1. MgIrRhAl (F-43m): r2SCAN+SOC (remark: doubtful: it includes the strain energy of another functional's geometry) formation energy -0.81 eV per atom
2. Ga6PSb5 (C2): DFT (PBEsol) formation energy -0.15 eV per atom
3. La$_{3}$ScO$_{6}$ (R-3): DFT (r2SCAN) formation energy -3.78 eV per atom
4. SrBe$_{2}$P$_{2}$ (I4/mmm): DFT (PBEsol) formation energy -0.74 eV per atom